GGA-PBEsol predicts that trigonal Hf2LiNi3Al2 [P3m1, trigonal] has an average volume per atom of 14.4 Å^3/atom.
r²SCAN predicts that rhombohedral NaBiTi2O6 (BNT) [R3, rhombohedral] (-2.4% biaxial strain parallel to (0001)) has an average volume per atom of 11.4 Å^3/atom.
rev-vdW-DF2 gives LiAg2PCl6 [R3] an average volume per atom of 32.2 Å^3/atom.
GGA-PBEsol gives tetragonal WCrO6 [P4/nmm, tetragonal] an average volume per atom of 13.9 Å^3/atom.
GFN1-xTB (tight binding) gives cubic IrPd7 [Fm-3m, cubic] an average volume per atom of 15.6 Å^3/atom.
PET-OMat-S (machine-learned potential) predicts that CrMo2SiN2 [P4mm] has an average volume per atom of 11.0 Å^3/atom.
HSE gives trigonal Cr6O [P-31m, trigonal] an average volume per atom of 10.5 Å^3/atom.
r²SCAN gives rhombohedral PbCd6S7 [R3m, rhombohedral] an average volume per atom of 26.7 Å^3/atom.
PET-MAD-S 1.6 (machine-learned potential) gives monoclinic La4Zn4SiGe3 [C2, monoclinic] an average volume per atom of 23.0 Å^3/atom.
PET-OMat-S (machine-learned potential) gives hexagonal LaNiAs [P63/mmc, hexagonal] an average volume per atom of 20.6 Å^3/atom.
HSE gives orthorhombic CaLaIrZn [Amm2, orthorhombic] (uniaxial strain ∥ [001]: -0.75%) an average volume per atom of 24.9 Å^3/atom.
PET-MAD-S 1.6 (machine-learned potential) gives trigonal PbHgSeTe [P3m1, trigonal] an average volume per atom of 37.7 Å^3/atom.
MACE-MPA-0 (machine-learned potential) predicts that hexagonal Ti4AlC2O [P-6m2, hexagonal] has an average volume per atom of 11.9 Å^3/atom.
r²SCAN predicts that Sr2Bi2S7 [Imma] has an average volume per atom of 26.5 Å^3/atom.
PET-OMat-S (machine-learned potential) gives Fe3B [I-42m] (-3.6% biaxial strain in the (100) plane) an average volume per atom of 9.2 Å^3/atom.
DFT-LDA gives orthorhombic SnAl2O4 [Cmcm, orthorhombic] an average volume per atom of 10.2 Å^3/atom.
r²SCAN predicts that tetragonal ordered In2.5Ga0.5Te4 [I-4, tetragonal] (uniaxial strain ∥ [001]: +3%) has an average volume per atom of 33.6 Å^3/atom.
r²SCAN+rVV10 predicts that tetragonal Zr5Pt4Au [P4/mmm, tetragonal] has an average volume per atom of 18.1 Å^3/atom.
PET-OMat-S (machine-learned potential) predicts that cubic NbRu2Li [Fm-3m, cubic] has an average volume per atom of 14.3 Å^3/atom.
GGA-PBEsol gives rhombohedral Zr5Si2C3 [R-3m, rhombohedral] an average volume per atom of 15.2 Å^3/atom.
r²SCAN gives tetragonal Pb3Sn2Se5 [I4/mmm, tetragonal] (+1% biaxial strain parallel to (001)) an average volume per atom of 29.2 Å^3/atom.
rVV10 gives triclinic TiVMn2S8 [P-1, triclinic] an average volume per atom of 18.5 Å^3/atom.
SevenNet-0 (machine-learned potential) predicts that trigonal HgCdSeTe [P3m1, trigonal] has an average volume per atom of 33.5 Å^3/atom.
r²SCAN-L predicts that tetragonal CdMg4S2Se3 [I-4m2, tetragonal] has an average volume per atom of 25.0 Å^3/atom.